First-principles data

When hexagonal 2H-WSe2 (P63/mmc) with W sites 4.17% occupied by Fe (6.7×10²⁰ dopants/cm³) (bulk layered crystal, ordered array of neutral dopants, lattice fixed at undoped r2SCAN+rVV10, site symmetry -6m2, no SOC) is calculated with r2SCAN on r2SCAN+rVV10 geometries (remark: not checked against measurements; another form is close in energy, and other methods may prefer it), the change in CBM energy due to doping, with the host atom cores as reference is 0.035 eV, the fraction of spectral weight preserved at the conduction band edge is 85 %, the atom-projected weight of Fe at the conduction band edge E_C is 9.1 % and the CB edge exchange splitting (minority spin minus majority spin) is -0.134 eV.